Computed values

| Formula | Case | Method | Remark | Result |
|---|---|---|---|---|
| clean Al(111) | O atom (bonded to H and C, and to Al of the surface) of intact adsorbed MeOH, coverage 0.91 per nm² | r2SCAN+rVV10 | - | bond length O-H 0.97 Å; bond length O-C 1.45 Å; bond length O-Al (to the surface) 2.05 Å; height above the adsorbate-free surface's top heavy atom 2.3 Å |
| SiF2 adsorbed on Si-terminated IrSi(011) (axes b < a < c) | - | RPBE//rev-vdW-DF2 | the same calculation in rev-vdW-DF2 missed its lab check on binding energies | harmonic free energy of adsorption at 10 Pa (200 °C) -0.98 eV; harmonic free energy of adsorption at 10 Pa (300 °C) -0.72 eV; harmonic free energy of adsorption at 10 Pa (400 °C) -0.46 eV |